Task: estimate the HISS result for O-site C with added H close to the a-HfO2/a-InGa3Zn2O8 interface (within non-crystalline InGa3Zn2O8, 1.9 Å from interface no. 1) (remark: one site in one model; one charge is only metastable; the glass itself may hold the carrier; the passivant doesn't stay bonded at the defect; includes a wider rearrangement of the stack; its depth differs with its charge; the same calculation in HSE06 missed its lab check).
Answer: transition level above valence band of amorphous InGa3Zn2O8 (+5/-1) 3.89 eV

Task: estimate the HISS result for Cu on Ga's site near the interface of amorphous Al2O3 on amorphous InGa3Zn2O8 (0.4 Å into the amorphous InGa3Zn2O8 from interface 1, at a site bonded to 4 O) (remark: one site in one model; a metastable level in HSE06; includes a wider rearrangement of the stack).
Answer: transition level above valence band of amorphous InGa3Zn2O8 (+1/0) 1.73 eV